Calculated properties

compound & space group & system & functional & substitution energy E_sub [eV] \\
\hline
La2Cu4AlSn3 & C222 & Zn substituting for Sn (4-fold site), 1 in 9 & DFT-PBEsol & 0.66 \\
Hf3ZrCN2 & R3m & O substitutional on N (ON) (next to 6 Hf), 1/8 substitution & MACE-MPA-0 (machine-learned potential) & -1.43 \\